Crystal & Symmetry & Theory & Result \\
\hline
ZrFe4Au intermetallic & F-43m & r2SCAN & n(Zr 4d) per atom summed over filled states 3.3; normalized first moment of the occupied Zr 4d projected density of states about EF -2.48 eV; n(Fe 3d) per atom summed over filled states 6.8; normalized first moment of the occupied Fe 3d projected density of states about EF -2.48 eV; n(Au 5d) per atom summed over filled states 9.6; normalized first moment of the occupied Au 5d projected density of states about EF -5.20 eV \\
VNi3Pt intermetallic & Cm & r2SCAN & n(V 3d) per atom summed over filled states 3.9; normalized first moment of the occupied V 3d projected density of states about EF -2.38 eV; n(Ni 3d) per atom summed over filled states 8.8; normalized first moment of the occupied Ni 3d projected density of states about EF -2.04 eV; n(Pt 5d) per atom summed over filled states 8.9; normalized first moment of the occupied Pt 5d projected density of states about EF -4.32 eV \\
bismuth oxyselenide & C2/c & r2SCAN+rVV10 & n(Se 4p) per atom summed over filled states 4.7; occupied Se 4p band center relative to the valence band maximum -1.52 eV \\
Ba4RhRe2O12 (barium rhodium rhenium oxide) & R3m & r2SCAN & n(O 2p) per atom summed over filled states 4.9; normalized first moment of the occupied O 2p projected density of states about EF -4.83 eV \\